DFT results

Calculations on CuAgGeTe3 (P21/m) with r²SCAN+rVV10 yield a heat of formation of 0.0 eV atom⁻¹.

Calculations on ZnCdHg2S4 (I-4) with HSE06+D3 yield a heat of formation of -0.5 eV atom⁻¹.